Simulation summary

compound; symmetry; theory; remark; energy of mixing from SrHfBi6 and SrHfSb6 in the P4/mmm structure [meV/atom]
SrHfBi₂Sb₄; P4/mmm; GGA-PBEsol; doubtful: the cell and its end members may not have kept one structure; -19.27